Simulation summary

## MgF2 (Pbcn), self-trapped hole
r²SCAN results
stabilisation energy of the self-trapped state: 1.80 eV
Et − Ev: 4.52 eV
distortion energy E_dist: 2.72 eV

## quartz-type aluminium arsenate, small electron polaron
r²SCAN results
stabilisation energy of the self-trapped state: 0.63 eV
level position below the CBM: 3.11 eV
distortion energy E_dist: 2.48 eV